Within DFT-HSE06, Ga on the Ge site in cristobalite-like germanium diselenide [#122] is found to have a nearest-neighbor Ga-Se distance (charge state +1) of 2.30 angstrom, a displacement of Ga from the lattice site in charge state +1 of 0.81 angstrom, a nearest-neighbor Ga-Se distance (charge state -1) of 2.40 angstrom and a displacement of Ga from the lattice site in charge state -1 of 0.01 angstrom.
Tricarbonyl(trimethylenemethane)ruthenium adsorbed on a full inhibitor layer of butyl(dimethylamino)dimethylsilane (bound by SiMe2(nBu)(NMe2) + H* → SiC6H15* + C2H7N; 2.1 per nm²) on a-SiO2 (4.1 OH/nm²) (10 Pa gas pressure, 1.45 nm² cell) was studied in transition-state theory on HSE06-D3(BJ)//r2SCAN+rVV10 (remark: not checked against measurements; one patch of a glass that a learned potential made; the slab has a lower form; with estimated vibrations), where its log10 of the equilibrium site occupancy (fraction of sites) by the intact molecule at 250 °C, neglecting reactions equals -10.1.
The reaction O-H* + HfCp2Me2 → O-Hf(C5H5)2Me* + CH4 (HfCp2Me2 = bis(cyclopentadienyl)dimethylhafnium) at a full inhibitor layer of acetylacetone (enol) (bound by Hacac + OH* → C5H7O2* + H2O; 3.3 per nm²), less one molecule per cell, on a-HfO2 (6.7 OH/nm²) (A = 1.19 nm² per cell) was studied in r2SCAN+rVV10 (remark: a spectator ligand has slipped on or left its metal; an unconfirmed saddle; one patch of a glass that a learned potential made), where its Bader charge on the reacting O atom in the transition state equals -1.32 e, its Bader charge on the reacting H atom in the transition state equals 0.52 e, its Bader charge on the reacting Hf atom in the transition state equals 2.31 e and its Bader charge on the reacting C atom in the transition state equals -0.50 e.
Within DFT-r2SCAN, an O atom (bonded to 2 In and 1 Zn; 3.63 Å from the defect) at an O vacancy (charge 0; the missing O was bonded to 2 In and 2 Zn; nearest metals Zn at 1.7 Å, In at 1.8 Å, In at 2.1 Å, Zn at 2.9 Å and Zn at 3.5 Å) in amorphous indium zinc oxide with an atomic In:Zn ratio of 1:2 (remark: not checked against measurements; a learned potential made the glass; it may ionize in a larger cell; with the core hole its sign may differ) is found to have an initial-state oxygen 1s core-electron binding energy minus its mean value in the film without defects of -0.47 eV and an initial-state ΔBE(O 1s) vs. the same atom without the defect of -0.12 eV.
(La, Al) co-substituted perovskite SrTiO3 (3 La on Sr sites and 3 Al on Ti sites per 8 formula units) (constant-strain, single-domain values at 0 K for one stress-free quasirandom P1 structure, pseudocubic axes ordered a ≤ b ≤ c) was studied in DFT-PBEsol (remark: the same calculation in r2SCAN+rVV10 missed its lab check; omits the quantum motion that keeps real SrTiO3 non-polar), where its differential permittivity along b averaged over fields from −1 to +1 MV/cm equals 112, its b-axis induced polarization at E = 1 MV/cm (stiffer bias polarity) equals 9.58 μC cm⁻², its stored energy density ∫E dP from 0 to 1 MV/cm along b, on the stiffer side of the P–E curve equals 3.99 J/cm³, its induced polarization along b at 1 MV/cm for the field polarity with the larger response equals 10.10 μC cm⁻² and its volumetric capacitive energy density at 1 MV cm⁻¹ along b, for the field sign giving the larger induced polarization equals 4.21 J/cm³.
TaGa3 [#139] (geometry optimized at the r²SCAN level) was studied in r2SCAN + spin-orbit coupling, where its a-axis ρ₀λ figure of merit in the constant-mean-free-path approximation equals 56.4 ×10⁻¹⁶ Ω m², its ρ₀λ product along c (constant mean free path approximation) equals 54.8 ×10⁻¹⁶ Ω m² and its resistivity × mean free path (constant MFP, based on direction-averaged conductivity) equals 55.9 ×10⁻¹⁶ Ω m².
the aqueous cleavage of the Si-N bond of SiF3-NHSiH3 (a cluster model of silicon nitride) by water (helped by acetic acid) (microsolvated by 3 extra waters, 1 mol/L etchant, associative route) was studied in ωB97M-V/C-PCM//B3LYP-D4 (remark: this method missed its lab check; ωB97M-V's Si-N barriers are far below those from measured etch rates), where its Gibbs free energy barrier at 25 °C (largest rise from the reactants or any preceding minimum) equals 39.5 kJ mol⁻¹ and its log10 k (Eyring, per bond, k in s⁻¹, 25 °C, 1 M etchant) equals 5.9.
the gas-phase reaction Si(OMe)3(OSiH3) → Si(OMe)2(OSiH3) + OMe was studied in a collision-limit estimate on PBE0-D3(BJ) (remark: not checked against measurements), where its upper limit of log10 k∞ (k∞ in s⁻¹) at 200 °C equals -34.2, its upper limit of log10 k∞ (k∞ in s⁻¹) at 300 °C equals -24.8 and its upper limit of log10 k∞ (k∞ in s⁻¹) at 400 °C equals -18.2.
gas-phase HfOCl2 fragmenting into HfCl2 and atomic oxygen was studied in r2SCAN-D4//ωB97X-D3(BJ) (remark: not checked against measurements), where its BDE(0 K) equals 7.45 eV.
Within PBEsol on r2SCAN geometries, Ru on Ir's site at the coherent twin boundary on (111) in Ir (iridium) [#225] (remark: not checked against measurements) is found to have an E_seg at the site nearest the fault plane, negative for binding of -0.042 eV.
the gas-phase dissociative ionization e⁻ + HfOCl2 → HfCl2 + O⁺ + 2 e⁻ was studied in CCSD(T)//ωB97X-D3(BJ) (remark: not checked against measurements; spin-contaminated), where its 0 K thermochemical limit for the reaction equals 20.74 eV.
Within r2SCAN + T-matrix and Boltzmann transport, interstitial Fe in zinc-blende AlAs [F-43m] (neutral, 2 unpaired electrons) (remark: this method missed its lab check; leaves out scattering by the defect's spin or reorientation) is found to have a kL (300 K, defect conc. 1e17 cm⁻³) of 100 W/mK, a 300 K lattice thermal conductivity at a defect density of 1E18 cm-3 of 99.0 W/mK, a phonon thermal conductivity at 300 K and a defect density of 1 × 10¹⁹ cm⁻³ of 87.9 W/mK, a lattice contribution to the thermal conductivity at 300 K with 1 × 10²⁰ defects per cm³ of 50.4 W/mK and a lattice thermal conductivity κL (300 K, 1e21 defects/cm³) of 19.1 W/mK.